Q: What does DFT-PBEsol give for rhombohedral ordered Ge0.25Si0.75 (space group R3m, no. 160) (+0.75% equibiaxial strain in (0001))?
A: The a is 3.909 angstrom, the unit-cell parameter c is 18.94 angstrom, the ρ is 3.119 g/cm^3, the average nearest-neighbor distance is 2.369 angstrom, the minimum first-shell distance around Si is 2.351 angstrom and the longest Si bond length in the first coordination shell is 2.403 angstrom.

Q: What does HSE03 give for a two-dimensional crystal of molybdenum diselenide (MoSe2)?
A: The ionization potential is 5.63 eV.

Task: estimate the DFT-PBEsol result for a sheet of GaSe.
Answer: ionization potential 5.85 eV

Q: What does DFT-PBEsol give for tetragonal AuCs2F4 (space group I4/mmm, no. 139) (-1.2% equibiaxial strain in (001))?
A: The density of states N(E) averaged over approximately EF ± 0.2 eV is 0.382 states/eV per atom, the ΔE vs. the undeformed cell is 1.510 meV/atom and the mean in-plane normal stress in the tension-positive convention is -0.474 GPa.

Task: estimate the HSE06@PBE result for CdSn5S6 (space group Cmm2).
Answer: calculated energy band gap 0.51 eV

Task: estimate the DFT (LDA) result for tetragonal Sn4PbS5 (space group I4/mmm, no. 139) (+1% uniaxial deformation along [110]).
Answer: volume per atom 24.0 Å^3/atom

Q: What does SCAN give for TiCoNiAl (space group P4mm)?
A: The ΔEf is -0.56 eV/atom.

Task: estimate the DFT-PBEsol result for CuAu-I-type platinum manganese.
Answer: magnetization M 0.00 Bohr magnetons per atom